Calculated properties

According to r2SCAN, a (21-30) slab of Cr6Ti3Zr3Ge5Si in #189 has a surface energy of 2.19 J/m2.

At the PBEsol level, a (210) slab of CoRe3 in #223 (treated as non-magnetic) shows a surface energy of 3.47 J/m2.

At the r2SCAN level, the (0001) surface of Nb2V4O9 in P3c1 (remark: may be polar) shows a surface energy of 1.44 J/m2.

According to r2SCAN, the (20-21) surface of hcp Fe in P63/mmc (remark: perhaps lowered by a distortion) has a surface energy of 1.81 J/m2. In experiments on Fe (Im-3m), the mean surface energy is 2.1 J/m² (generally measured just below the melting point).

At the r2SCAN level, a (201) slab of NbRuLiNaO6 in #7 (remark: perhaps lowered by a distortion) shows a surface energy of 1.03 J/m2.

According to r2SCAN, the (311) surface of AgInCr4Se8 in F-43m has a surface energy of 0.60 J/m2.

According to r2SCAN, a (101) slab of Fe5B3 in #140 has a surface energy of 2.80 J/m2.

At the r2SCAN level, a (201) slab of GaPt in #198 shows a surface energy of 1.34 J/m2.

According to r2SCAN, a (301) slab of Al2RhFe in #139 has a surface energy of 2.16 J/m2.

At the r2SCAN level, a (10-11) slab of ZnGeN2H6S3 in #146 (remark: perhaps lowered by a distortion) shows a surface energy of 0.28 J/m2.

At the r2SCAN level, the (01-11) surface of Sc4In2O9 in P-3c1 shows a surface energy of 1.62 J/m2.

At the r2SCAN level, a (001) slab of ZrSc3O in #8 shows a surface energy of 1.51 J/m2.

According to r2SCAN, a (100) slab of B2S3 in #199 has a surface energy of 0.08 J/m2.

At the r2SCAN level, the (001) surface of BaFeRuGe2 in I-4m2 shows a surface energy of 0.80 J/m2.

According to r2SCAN+rVV10, a (11-22) slab of Co3MnSc2 in #194 has a surface energy of 2.21 J/m2.

According to r2SCAN, a (101) slab of Al3Li2AsS4 in #119 has a surface energy of 0.81 J/m2.